First-principles data

Within MACE-MPA-0 (machine-learned potential), stannite-type Cu$_2$ZnSnS$_4$ (+1% uniaxial strain along [001]) is found to have a strain energy per atom of 0.247 meV atom⁻¹ and a uniaxial stress (+ tensile, − compressive) of 0.396 GPa. Cd$_5$ZnO$_6$ in P$\bar{3}$m1 was studied in DFT-r2SCAN, where its formation enthalpy equals -1.29 eV per atom. In$_4$Al$_2$P$_3$As$_3$ in Cm was studied in PET-OMat-S (machine-learned potential), where its formation enthalpy equals -0.32 eV per atom. La$_2$Ni$_4$Ge$_3$P in P4mm was studied in DFT-PBE, where its lattice parameter a equals 4.140 Å and its unit-cell edge length c equals 9.911 Å. Na$_3$AsSe$_4$ in P$\bar{4}$2$_1$c (+1.5% biaxial strain in the (001) plane) was studied in DFT-PBEsol, where its reciprocal of the direction-averaged inverse hole effective mass equals 0.739 m_0, its strain energy per atom equals 0.911 meV atom⁻¹ and its mean biaxial stress (tension positive) equals 0.612 GPa. Al$_2$PAs in F$\bar{4}$3m (on the lattice of Ga2PAs) was studied in PBE0@PBE, where its calculated electronic band gap equals 2.71 eV. Ce$_2$SnS$_5$ in Pbam (+1% biaxial strain in the (100) plane) was studied in DFT-PBEsol, where its total magnetic moment per atom equals 0.17 μB/atom. Within PBE+D3(BJ), WMoTe$_4$ in Pm (-2% biaxial strain in the (001) plane) is found to have a lattice parameter a of 6.177 Å, a b of 3.412 Å, a unit-cell edge length c of 13.87 Å, a crystallographic density D$_x$ of 9.005 g/cc, an average nearest-neighbor distance of 2.731 Å and a min. Mo–1NN distance of 2.695 Å.